With EAM (force field), we obtain for Ti2CuAl (space group P4/mmm) (+0.5% biaxial strain in the (001) plane) a total energy per atom referenced to zero strain of 0.093 meV atom⁻¹ and an average in-plane stress (tensile positive) of 0.182 GPa.